Simulation summary

At the r²SCAN+U level, Ba4Mn3HfO12 [R-3m] shows a NN Mn–O separation of 1.89 Å, a NN Hf–O separation of 2.08 Å and a NN Ba–O separation of 2.82 Å.
According to DFT-r2SCAN, GaMgAgF$_6$ [No. 163] has a NN Ga–F separation of 1.90 Å, a NN Mg–F separation of 1.99 Å and a NN Ag–F separation of 2.47 Å.